monoclinic HfO2(001) between Ti3AlC(001) electrodes, Al atom (bonded to 1 O at 1.90 Å and 5 Ti at 2.76 to 3.14 Å; 2.7 Å from the defect's centre; in the electrode's outer plane) at a Ti vacancy (in the electrode's outer plane) in a stack | LAK ΔSCF on r²SCAN geometries (remark: atoms' shifts narrowly missed their lab check; one small model of the interface; atoms move off their sites; the stack's own moments are left out) | core-level Al 2p binding energy (from the Fermi level, calibrated to one measured line): 72.94 eV